Calculated properties

compound  space group  case  functional  mean distance to the nearest neighbour [Å]  distance between the film's outermost nuclei [Å]  shortest distance between two atoms [Å]
CsAlCl4  Pnma  (100) surface, 17.5 Å film  DFT-HSE06  2.383  16.94  2.132